DFT results

Q: What does r2SCAN+D3(BJ) give for C7H3BrN4 (P21) (at 1.5 GPa)?
A: The unit cell dimension a is 3.969 Å, the lattice parameter b is 6.535 Å, the c-axis length is 13.15 Å, the mass density is 2.188 g/cc, the mean nearest-neighbour (NN) spacing is 1.246 Å and the average first-shell bond length around the Br site is 1.856 Å.

Task: estimate the PBEsol result for UCuAs2 (P4/nmm) (+0.5% biaxial strain in the (001) plane).
Answer: unit cell dimension a 3.925 Å, c-axis length 9.264 Å, mass density 10.51 g/cc, mean nearest-neighbour (NN) spacing 2.674 Å, smallest first-neighbour distance of arsenic 2.504 Å and longest As bond length in the first coordination shell 2.942 Å
As measured, unstrained UCuAs2 (tetragonal, P4/nmm) has a density of 10.04 g/cm³.

Task: estimate the r2SCAN result for PtPd7 (Cmmm) (+1.5% uniaxial strain along [001]).
Answer: unit cell dimension a 5.490 Å, lattice parameter b 10.99 Å, c-axis length 3.989 Å, mass density 12.97 g/cc, mean nearest-neighbour (NN) spacing 2.740 Å and smallest first-neighbour distance of palladium 2.736 Å

Q: What does PBEsol give for ordered In0.5Al1.5NAs (Cmm2, no. 35)?
A: The unit cell dimension a is 6.533 Å, the lattice parameter b is 7.658 Å, the c-axis length is 5.369 Å, the mass density is 4.620 g/cc and the mean nearest-neighbour (NN) spacing is 2.096 Å.

Q: What does PBEsol give for Bi2Te3 (Fdd2, no. 43) (biaxially strained by +1% in the (100) plane)?
A: The unit cell dimension a is 13.28 Å, the lattice parameter b is 14.18 Å, the c-axis length is 7.359 Å, the mass density is 7.678 g/cc, the mean nearest-neighbour (NN) spacing is 3.044 Å and the smallest first-neighbour distance of bismuth is 3.005 Å.
As measured, unstrained Bi2Te3 (tetradymite structure, R-3m) has a density of 7.86 g/cm³ (from X-ray cell).

Task: estimate the r2SCAN result for CoPtNi2Si4 (I4mm) (-2.4% biaxial strain in the (001) plane).
Answer: unit cell dimension a 3.572 Å, c-axis length 14.69 Å, mass density 8.572 g/cc, mean nearest-neighbour (NN) spacing 2.288 Å, smallest first-neighbour distance of nickel 2.273 Å and longest Ni bond length in the first coordination shell 2.275 Å

Task: estimate the r2SCAN result for ZnCu2O4 (I41/a, no. 88).
Answer: unit cell dimension a 5.348 Å, c-axis length 9.500 Å, mass density 6.270 g/cc, mean nearest-neighbour (NN) spacing 1.872 Å, smallest first-neighbour distance of copper 1.828 Å and longest Cu bond length in the first coordination shell 1.841 Å

Task: estimate the rev-vdW-DF2 result for VSnS2Se2 (P-3m1).
Answer: unit cell dimension a 3.559 Å, c-axis length 11.85 Å, mass density 5.004 g/cc and mean nearest-neighbour (NN) spacing 2.547 Å